Computed values

Crystal & Case & Theory & Remark & Quadrupole coupling C_Q of ¹¹⁵In [MHz] \\
\hline
amorphous InGaZnO4 (cooled at 270 K/ps) & In atom (bonded to 5 O and 1 H; to 6 O without the defect; 2.28 Å from the defect) at an O vacancy holding two H (charge +2; as one H on metal and a hydroxyl; the missing O was bonded to 2 In, 1 Ga and 1 Zn; nearest metals Ga at 1.7 Å, Zn at 2.2 Å, In at 2.3 Å, In at 2.3 Å and In at 3.7 Å) & LAK on r2SCAN geometries & such values missed their lab check, which had only other elements; a learned potential made the glass & 196 \\